(Ba, Nb) co-doped monoclinic ZrO₂ (P21/c) with 6.25% Ba and 12.5% Nb on the cation sites, no applied stress, one SQS realization with cell contents Zr₂₆Nb₄Ba₂O₆₄ by r2SCAN+rVV10 -> average Z*_Born(Nb) 6.18 e, average Z*_Born(Zr) 5.38 e, average Z*_Born(Ba) 2.91 e, average Z*_Born(O) -2.66 e